The reaction O-H* + SiHMe(OEt)2 → O-SiHMe(OEt)* + EtOH (first ligand exchange) on α-cristobalite SiO2(101) with 4.9 single silanols per nm² (1.63 nm² cell) was studied in r²SCAN+rVV10 (remark: not checked against measurements), where its energy of adsorption of the unreacted species (exothermic taken as negative) equals -1.09 eV, its reaction energy after byproduct desorption, relative to the separated reactants equals -0.60 eV, its net energy change from isolated reactants to isolated products at the most favorable site examined equals -0.67 eV, its E(adsorbed products before desorption) − E(separated reactants) equals -1.05 eV and its desorption energy of the gaseous byproduct equals 0.45 eV.
O_As-Si_Ga in ZB GaAs (charge +2, Cs symmetry, atom: the defect's O, with 1 Si and 1 Ga as neighbours) was studied in DFT (r2SCAN), where its largest eigenvalue of the on-site force-constant matrix (all other atoms held fixed) equals 28.9 eV/Å², its middle eigenvalue of the on-site force-constant matrix with all other atoms held fixed equals 5.45 eV/Å² and its on-site force constant along the softest direction (all other atoms fixed) equals 3.07 eV/Å².
Within HSE06 on r²SCAN geometries, an In atom (bonded to 4 O; to 5 O without the defect; 2.20 Å from the defect) at an O vacancy (charge +2; the missing O was bonded to 1 In, 1 Ga and 2 Zn; nearest metals In at 2.2 Å, Zn at 2.3 Å, Ga at 2.5 Å, Zn at 2.6 Å and In at 3.6 Å) in amorphous In-Ga-Zn oxide (In:Ga:Zn = 3:2:1) (remark: such values missed their lab check, which had only other elements; a learned potential made the glass; includes a lasting rearrangement of the glass; the sign means little, as η is near 1) is found to have a ¹¹⁵In quadrupole coupling C_Q (eQV_zz/h) of 197 MHz.
Within r²SCAN (VASP), Sc solute atom at an Al lattice site, coherent TB on (111), in ScAl3 in Pm-3m, cubic (reflection twin, referenced to its site in the bulk) (remark: not checked against measurements) is found to have a site energy at 0.0 Å from the fault center with 8 Al and 4 Sc neighbors of 0.048 eV, a site energy at 2.3 Å from the fault center with 8 Al and 4 Sc neighbors of -0.069 eV and a site energy at 4.7 Å from the fault center with 8 Al and 4 Sc neighbors of 0.010 eV.